Simulation summary

amorphous Ga-Zn-O with Ga:Zn = 1:2, Ga atom (neighbours O at 1.89, 1.96, 1.98 and 2.08 Å; H at 1.63 Å; nearest metal Ga at 2.96 Å; 1.63 Å from the defect) at an O vacancy holding one H (charge -1; as H on metal; the missing O was bonded to 1 Ga and 3 Zn; nearest metals Zn at 1.5 Å, Zn at 1.6 Å, Zn at 1.8 Å, Zn at 2.0 Å and Zn at 3.3 Å)
functional: LAK on r2SCAN geometries
remark: such values missed their lab check; a learned potential made the glass; metals trap two of the electrons, and in HSE06 such forms are almost never as stable as charge +1
⁷¹Ga quadrupolar coupling constant C_Q: -26.0 MHz
asymmetry parameter of the nuclear quadrupole interaction: 0.61